{"formula": "Ti8C7", "sg": "Fm-3m", "xc": "DFT-r2SCAN", "D_calc [g/cc]": 4.80, "energy above the lowest-energy combination of other phases [meV atom⁻¹]": 38, "cohesive energy [eV atom⁻¹]": 7.00, "DOS at EF [per eV per atom]": 0.11}